low-density non-crystalline InGaZnO$_4$ (mass density 5.53 g/cm³), O atom (neighbours Ga at 1.80 Å (which has 4 O), Zn at 1.99 Å (4 O), In at 2.17 Å (5 O)), defect-free, quenched sample 4, 1 eV broadening, energy scale calibrated to ZnO's measured peak by r2SCAN with half a core hole (remark: such values missed their lab check; a learned potential made the glass) => onset of the O K-edge absorption (where the cross-section reaches 0.25 Mb) 531.65 eV, centroid of the O K-edge absorption (over 528 to 548 eV) 538.90 eV, peak energy of the O K-edge absorption (1st of 3 peaks) 534.2 eV, peak energy of the O K-edge absorption (2nd of 3 peaks) 535.9 eV, peak energy of the O K-edge absorption (3rd of 3 peaks) 539.3 eV
a-InZnO (In:Zn = 1:3), O atom (neighbours Zn at 2.04 Å (which has 4 O), Zn at 2.04 Å (5 O), In at 2.11 Å (6 O), In at 2.21 Å (6 O)), defect-free, quenched sample 2, 1 eV broadening, energy scale calibrated to ZnO's measured peak by LAK with a full core hole on r2SCAN geometries (remark: such values missed their lab check; a learned potential made the glass) => onset of the O K-edge absorption (where the cross-section reaches 0.25 Mb) 531.74 eV, centroid of the O K-edge absorption (over 528 to 548 eV) 538.17 eV, peak energy of the O K-edge absorption (1st of 2 peaks) 534.8 eV, peak energy of the O K-edge absorption (2nd of 2 peaks) 538.5 eV
amorphous In-Ga-Zn oxide (In:Ga:Zn = 1:1:4), O atom (neighbours Zn at 1.84 Å (which has 4 O), Zn at 1.97 Å (4 O), In at 2.05 Å (5 O)), defect-free, quenched sample 3, 1 eV broadening, energy scale calibrated to ZnO's measured peak by r2SCAN with a full core hole (remark: such values missed their lab check; a learned potential made the glass) => onset of the O K-edge absorption (where the cross-section reaches 0.25 Mb) 531.33 eV, centroid of the O K-edge absorption (over 528 to 548 eV) 538.61 eV, peak energy of the O K-edge absorption (1st of 4 peaks) 534.0 eV, peak energy of the O K-edge absorption (2nd of 4 peaks) 536.2 eV, peak energy of the O K-edge absorption (3rd of 4 peaks) 538.6 eV, peak energy of the O K-edge absorption (4th of 4 peaks) 545.0 eV
amorphous In-Ga-Zn oxide (In:Ga:Zn = 1:3:6), O atom (neighbours Zn at 1.86 Å (which has 3 O), Ga at 1.89 Å (4 O), Zn at 1.95 Å (3 O), Zn at 2.17 Å (3 O); 2.7 Å from the defect) at an O vacancy (charge 0; the missing O was bonded to 1 Ga and 2 Zn; nearest metals Zn at 1.6 Å, Ga at 1.6 Å, Zn at 2.2 Å, Zn at 2.6 Å and Ga at 3.3 Å), 1 eV broadening, energy scale calibrated to ZnO's measured peak by r2SCAN with half a core hole (remark: such values missed their lab check; a learned potential made the glass) => onset of the O K-edge absorption (where the cross-section reaches 0.25 Mb) 532.41 eV, centroid of the O K-edge absorption (over 528 to 548 eV) 539.34 eV, peak energy of the O K-edge absorption (1st of 4 peaks) 534.9 eV, peak energy of the O K-edge absorption (2nd of 4 peaks) 537.3 eV, peak energy of the O K-edge absorption (3rd of 4 peaks) 539.0 eV, peak energy of the O K-edge absorption (4th of 4 peaks) 543.6 eV